Simulation summary

Formula & Case & Theory & Remark & Result \\
\hline
bare TiN(100) slab & reaction [C8H17O3P]H* + MoO2Cl2 → [C8H17O3P]MoOCl2(OH)* at a full inhibitor layer of octylphosphonic acid (bound by OctPO3H2 → PC8H18O3* + ½ H2; 5.0 per nm²), lateral cell area 1.78 nm², under 10 Pa of gas & transition-state theory on rev-vdW-DF2//r2SCAN+rVV10 & not checked against measurements; from a constrained structure, not a true saddle; the top may be a constrained point on the way into the layer; the top may be too high; with estimated vibrations & Arrhenius activation energy of the reaction from the adsorbed state (400 °C) 0.62 eV; log10 of the rate constant of the reaction from the adsorbed state in s⁻¹ (400 °C) 7.3; log10 of the reverse rate constant in s⁻¹ (400 °C) 3.0; log10 of the forward rate per site in s⁻¹, ignoring the reverse reaction (400 °C) -3.7 \\
amorphous Al2O3 with 7.2 OH per nm² & reaction O-H* + WOCl4 → O-WOCl3* + HCl at a full inhibitor layer of (dimethylamino)trimethylsilane (bound by SiMe3(NMe2) + H* → SiC3H9* + C2H7N; 2.7 per nm²), less one molecule per cell,, 1.11 nm² cell, gas at 10 Pa & transition-state theory on rev-vdW-DF2//r2SCAN+rVV10 & not checked against measurements; one patch of a glass that a learned potential made; the slab has a lower form; with estimated vibrations & Arrhenius activation energy of the reaction from the adsorbed state (400 °C) 0.52 eV; log10 of the rate constant of the reaction from the adsorbed state in s⁻¹ (400 °C) 9.3; log10 of the reverse rate constant in s⁻¹ (400 °C) 6.9; log10 of the reaction probability per collision (400 °C) -0.4 \\
bare Pt(111) & reaction Ru(tmm)(CO)3 → C7H5O3Ru* + H* (by C-H scission; Ru(tmm)(CO)3 = tricarbonyl(trimethylenemethane)ruthenium) at a full inhibitor layer of butanal (bound by butanal → C4H7O* + ½ H2; 5.4 per nm²), 1.67 nm² cell, gas at 10 Pa & transition-state theory on optB88-vdW//r2SCAN+rVV10 & not checked against measurements; a higher saddle may lie on the way; an unconfirmed saddle; the inhibitors move aside, over an unknown barrier; the reference layer relaxed to a lower form; with estimated vibrations & Arrhenius activation energy of the reaction from the adsorbed state (250 °C) 3.41 eV; log10 of the rate constant of the reaction from the adsorbed state in s⁻¹ (250 °C) -21.1; log10 of the reverse rate constant in s⁻¹ (250 °C) 5.4; log10 of the reaction probability per collision (250 °C) -34.6 \\
clean (111) surface of copper & reaction Ru(EtCp)2 → C14H17Ru* + H* (by C-H scission; Ru(EtCp)2 = bis(ethylcyclopentadienyl)ruthenium) at a full inhibitor layer of butyltrihydroxysilane (bound by Si(nBu)(OH)3 → SiC4H11O3* + ½ H2; 5.4 per nm²), less one molecule per cell,, lateral cell area 1.48 nm², under 10 Pa of gas & transition-state theory on rev-vdW-DF2//r2SCAN+rVV10 & not checked against measurements; a higher saddle may lie on the way; an unconfirmed saddle; the inhibitors move aside, over an unknown barrier; the reference layer relaxed to a lower form; with estimated vibrations & Arrhenius activation energy of the reaction from the adsorbed state (250 °C) 2.96 eV; log10 of the rate constant of the reaction from the adsorbed state in s⁻¹ (250 °C) -14.6; log10 of the reverse rate constant in s⁻¹ (250 °C) 11.5; log10 of the reaction probability per collision (250 °C) -29.3 \\
Si(100)-(2×1), with one H on each dimer atom, carrying the product of Mo(MeCp)(CO)2(NO) → Mo(MeCp)(CO)(NO)* + CO & reaction MoH(MeCp)(CO)(NO)* + H2 → MoH2(CO)(NO)* + MeCpH, 1.18 nm² cell, gas at 10 Pa & transition-state theory on rev-vdW-DF2//r2SCAN+rVV10 & not checked against measurements; a lower path may exist & Arrhenius activation energy of the reaction from the adsorbed state (250 °C) 1.41 eV; log10 of the rate constant of the reaction from the adsorbed state in s⁻¹ (250 °C) -4.5; log10 of the forward rate per site in s⁻¹, ignoring the reverse reaction (250 °C) -11.3 \\
bare W(110) & reaction Ru(tmm)(CO)3 → C7H5O3Ru* + H* (by C-H scission; Ru(tmm)(CO)3 = tricarbonyl(trimethylenemethane)ruthenium) at a full inhibitor layer of acetylacetone (enol) (bound by Hacac → C5H7O2* + ½ H2; 2.7 per nm²), 1.48 nm² cell, gas at 10 Pa & transition-state theory on optB88-vdW//r2SCAN+rVV10 & not checked against measurements; an unconfirmed saddle; the top may be a constrained point on the way into the layer; with estimated vibrations & Arrhenius activation energy of the reaction from the adsorbed state (250 °C) 2.37 eV; log10 of the rate constant of the reaction from the adsorbed state in s⁻¹ (250 °C) -12.5; log10 of the reverse rate constant in s⁻¹ (250 °C) 8.1; log10 of the reaction probability per collision (250 °C) -25.6 \\
bare Mo(110) & reaction MoF6 → MoF4* + F* + F* at a full inhibitor layer of pyridine (bound by pyridine → C5H4N* + ½ H2; 4.6 per nm²), 1.54 nm² cell, gas at 10 Pa & transition-state theory on r2SCAN+rVV10 & not checked against measurements; each molecule is taken to wait as the bound ion; from a constrained structure, not a true saddle; the adsorbed precursor is ionized, so this holds only at about one per cell; the inhibitors move aside, over an unknown barrier; the top may be a constrained point on the way into the layer; with estimated vibrations & Arrhenius activation energy of the reaction from the adsorbed state (400 °C) 0.88 eV; log10 of the prefactor of the reaction from the adsorbed state in s⁻¹ (400 °C) 12.2; log10 of the rate constant of the reaction from the adsorbed state in s⁻¹ (400 °C) 5.6; log10 of the forward rate per site in s⁻¹, ignoring the reverse reaction (400 °C) 4.1 \\
bare CoSi$_{2}$(111) slab with a Si-Co-Si top trilayer & reaction MoO2Cl2 → MoO2Cl* + Cl* at a full inhibitor layer of (dimethylamino)trimethylsilane (bound by SiMe3(NMe2) → SiC5H14N* + H*; 2.7 per nm²), lateral cell area 1.10 nm², under 10 Pa of gas & transition-state theory on rev-vdW-DF2//r2SCAN+rVV10 & not checked against measurements; from a constrained structure, not a true saddle; the inhibitors move aside, over an unknown barrier; the top may be a constrained point on the way into the layer; with estimated vibrations & Arrhenius activation energy of the reaction from the adsorbed state (400 °C) 0.65 eV; log10 of the rate constant of the reaction from the adsorbed state in s⁻¹ (400 °C) 5.8; log10 of the reverse rate constant in s⁻¹ (400 °C) 2.3; log10 of the forward rate per site in s⁻¹, ignoring the reverse reaction (400 °C) -3.9 \\
amorphous Si3N4 with 4.3 NH2 and 4.3 NH per nm² & reaction N-H* + Si(NCO)4 → N-Si(NCO)3* + HNCO, 1.16 nm² cell, gas at 10 Pa & transition-state theory on optB88-vdW//r2SCAN+rVV10 & r2SCAN+rVV10 missed its lab check on sticking probabilities; its edge-sharing tetrahedra may be unusually reactive; one patch of a glass that a learned potential made; the slab has a lower form & Arrhenius activation energy of the reaction from the adsorbed state (250 °C) 0.39 eV; log10 of the rate constant of the reaction from the adsorbed state in s⁻¹ (250 °C) 7.4; log10 of the reverse rate constant in s⁻¹ (250 °C) 2.6; log10 of the reaction probability per collision (250 °C) -2.8 \\
amorphous InGaZnO4 with 6.9 OH per nm² & reaction O-H* + Hf(OtBu)4 → O-Hf(OtBu)3* + tBuOH (Hf(OtBu)4 = tetrakis(tert-butoxo)hafnium), 2.33 nm² cell, gas at 10 Pa & transition-state theory on r2SCAN+rVV10 & this method missed its lab check on sticking probabilities; includes a rearrangement of the surface; one patch of a glass that a learned potential made; the adsorbed molecule has a nearly broken bond; the slab has a lower form & Arrhenius activation energy of the reaction from the adsorbed state (250 °C) 0.22 eV; log10 of the prefactor of the reaction from the adsorbed state in s⁻¹ (250 °C) 11.7; log10 of the rate constant of the reaction from the adsorbed state in s⁻¹ (250 °C) 9.6 \\
clean (10$\bar{1}$0) surface of ruthenium & reaction Hf(NMe2)4 → C8H23HfN4* + H* (by C-H scission; Hf(NMe2)4 = tetrakis(dimethylamido)hafnium), lateral cell area 0.92 nm², under 10 Pa of gas & transition-state theory on r2SCAN+rVV10 & this method missed its lab check on sticking probabilities; crowded by its periodic images; its electronic state is in doubt; r2SCAN+rVV10's magnetism here may be an artefact & Arrhenius activation energy of the reaction from the adsorbed state (250 °C) 0.20 eV; log10 of the prefactor of the reaction from the adsorbed state in s⁻¹ (250 °C) 12.9; log10 of the rate constant of the reaction from the adsorbed state in s⁻¹ (250 °C) 11.1; log10 of the reverse rate constant in s⁻¹ (250 °C) 5.6; log10 of the reaction probability per collision (250 °C) 0.0 \\
amorphous HfO$_{2}$ surface with 6.7 OH groups per nm² following the reaction WCl$_{5}$ → WCl$_{4}$* + Cl* & reaction WCl4* + H2 → WHCl3* + HCl, lateral cell area 1.19 nm², under 10 Pa of gas & transition-state theory on rev-vdW-DF2//r2SCAN+rVV10 & not checked against measurements; one patch of a glass that a learned potential made & Arrhenius activation energy of the reaction from the adsorbed state (250 °C) 1.15 eV; log10 of the rate constant of the reaction from the adsorbed state in s⁻¹ (250 °C) -0.4; log10 of the reverse rate constant in s⁻¹ (250 °C) 10.0; Arrhenius activation energy of desorption of the gaseous product (250 °C) 0.34 eV; log10 of the rate constant of desorption of the gaseous product in s⁻¹ (250 °C) 11.7; log10 of the reaction probability per collision (250 °C) -14.2 \\